## MgZrIrCo [F-43m], +3% biaxial strain in the (110) plane, other dimensions held
WC results
density of electronic states g(E) within roughly 0.2 eV on either side of the Fermi level: 0.401 states/eV per atom
mean Fermi velocity ⟨v_F⟩: 3.146 10⁵ m/s